Computed values

ordered Sr2Au3Al0.5Ga0.5 in Fmm2 was studied in HSE12s (remark: doubtful: the cell and its end members may not have kept one structure), where its alloy formation enthalpy from the Pmm2 parent compounds Sr2Au3Ga and Sr2Au3Al equals -0.459 meV atom⁻¹.